According to r²SCAN+rVV10, orthorhombic AlGa₄In₂Sb₇ [Imm2, #44] has an E_f of -0.19 eV/atom.